compound	symmetry	method	lowest optical phonon at the zone centre (negative if imaginary) [cm⁻¹]
orthorhombic CuSSb	Pmn2₁, No. 31	PET-OMat-S (machine-learned potential)	68.20